Calculated properties

crystal & case & functional & remark & net Ru growth per cycle at 300 °C [atoms/nm²] \\
\hline
Ru-on-Ru(0001) thermal ALD with pulse sequence Ru(PhEt)(chd), NH3, H2 & doses: 10 Pa for 2 s then 100 Pa for 10 s then 100 Pa for 10 s, with 5 s purges, PhEt: ethylbenzene, chd: 1,3-cyclohexadiene & a mean-field microkinetic model on r2SCAN+rVV10//rev-vdW-DF2 (worse than guessing on published processes) & this model missed its lab check; the model has no sink for the precursor's carbon, so any that stays limits growth; no growth of Ru, with solid C favoured; that may be false, as this functional puts deposition too far uphill & 0.0079 \\